DFT results

Calculations on cubic Sb2Zn(001) surface (Pa-3) (d_slab = 9.8 Å) with LDA yield a mean distance to the nearest neighbour of 2.645 Å, a distance between the film's outermost nuclei of 7.664 Å and a shortest distance between two atoms of 2.613 Å.
With r2SCAN, we obtain for a (100) film of Ni2GeSi (about 9 Å thick, with Ti for the outermost Ge) a work function of 3.73 eV.
With r²SCAN+rVV10, we obtain for a nanosheet of orthorhombic FMnO (Pnma) (2-layer) a work function of 7.17 eV.
With PBE, we obtain for the (110) surface of HfZrO4 (I41/a) (5.4 Å film) a calculated band gap of 2.88 eV.